Computed values

1. AlN(0001) with its top Al layer fully capped by OH and H$_2$O in a 3:1 ratio, Cl atom (bonded to Zr; accepting an H bond from O; one of 4 alike) of intact adsorbed ZrCl4, coverage = 1.00/nm2: PBEsol ΔSCF on r2SCAN+rVV10 geometries (remark: its lab check passed, but had no case like this; the slab has an unscreened polarization field; the surface is metastable, as it has a lower form; partly dissociated, with a bond stretched by over 18%; the slab's own field lowers the top's lines by roughly 0.55 eV against the substrate's; a bond of the surface opens) E$_B$(Cl 2p3/2) (adsorbate-free surface E$_{vac}$ = 0, calibrated to one experimental line) 202.79 eV
2. the gas-phase ligand exchange Pt(CH3)3Cp + Al(CH3)3 → Pt(CH3)4 + Al(CH3)2Cp: ωB97M-V//ωB97X-D3(BJ) (remark: not checked against measurements; the saddle lies below the separated products) activation enthalpy ΔH‡ at 298 K for the singlet pathway from isolated reactants 48.6 kJ/mol